Simulation summary

1. Nb2Pd [Fmmm]: DFT-r2SCAN lattice constant a 3.593 Å, cell length b 4.298 Å, unit-cell edge length c 13.04 Å, density ρ 9.638 g/cm3, mean nearest-neighbour distance 2.781 Å, minimum first-shell coordination distance d_min of Nb 2.781 Å